Simulation summary

AgCd2GaSe2S2 [Cm, #8] | r²SCAN and r²SCAN+rVV10 | ω_LO,max: 369 cm-1
C4H6BCrF5N2 [C2/c, #15] | r²SCAN+rVV10 and HSE06 | ω_LO,max: 3143 cm-1
SiPN3 [Cc] | r²SCAN | ω_LO,max: 1487 cm-1
Sn2(PO4)Cl [Ama2] | r²SCAN | ω_LO,max: 1117 cm-1
ScAuGe [F-43m, #216] | r²SCAN | ω_LO,max: 234 cm-1
La3YO6 [R-3] | r²SCAN | ω_LO,max: 566 cm-1
MoO3 [Cmcm] | r²SCAN | ω_LO,max: 996 cm-1
Ba2AgBi [Fm-3m, #225] | r²SCAN and r²SCAN+rVV10 | ω_LO,max: 101 cm-1
CoInF6 [P-1, #2] | r²SCAN+U and HSE06 | ω_LO,max: 644 cm-1
Tl6SeI4 [P4/mnc] | r²SCAN and r²SCAN+rVV10 | ω_LO,max: 141 cm-1
Ag3Bi3SnS8 [R-3m, #166] | r²SCAN | ω_LO,max: 268 cm-1
Lu2CuB4O10 [P21/c] | r²SCAN and HSE06 | ω_LO,max: 1303 cm-1
AgInCr4Se8 [F-43m, #216] | r²SCAN and HSE06 | ω_LO,max: 285 cm-1
Sr2Te3O8 [C2/c, #15] | r²SCAN | ω_LO,max: 789 cm-1
KGaI4 [P21/c] | r²SCAN and r²SCAN+rVV10 | ω_LO,max: 237 cm-1
Hf2MoO6 [P-1, #2] | r²SCAN+U and HSE06 | ω_LO,max: 786 cm-1
monoclinic InNbO4 | r²SCAN | ω_LO,max: 823 cm-1
SrIn2P2 [R-3m, #166] | r²SCAN and r²SCAN+rVV10 | ω_LO,max: 320 cm-1
GdF3 [Pnma, #62] | r²SCAN and HSE06 | ω_LO,max: 496 cm-1
CsHSeO4 [P21/c, #14] | r²SCAN | ω_LO,max: 2923 cm-1
Na2HgO2 [I4/mmm, #139] | r²SCAN | ω_LO,max: 709 cm-1
Ag3InGa2Se6 [I-4] | r²SCAN and r²SCAN+rVV10 | ω_LO,max: 260 cm-1
ZrMo2O8 [P-3m1] | r²SCAN and r²SCAN+rVV10 | ω_LO,max: 1017 cm-1
γ-LiFeO2 [I41/amd] | r²SCAN+U and HSE06 | ω_LO,max: 704 cm-1
ScIn3S6 [R3, #146] | r²SCAN | ω_LO,max: 360 cm-1
AgBi5Se8 [F-43m, #216] | r²SCAN and r²SCAN+rVV10 | ω_LO,max: 183 cm-1
Fe2V2O7 [C2/m] | r²SCAN+U and HSE06 | ω_LO,max: 1002 cm-1
pyrite PtP2 | r²SCAN | ω_LO,max: 384 cm-1
Sr4Zr3TiO12 [P-1] | r²SCAN | ω_LO,max: 732 cm-1
Lu2MoO6 [C2/c, #15] | r²SCAN | ω_LO,max: 880 cm-1
La2InRhO6 [P21/c, #14] | r²SCAN | ω_LO,max: 627 cm-1
SrGa2O4 [P21/c, #14] | r²SCAN | ω_LO,max: 783 cm-1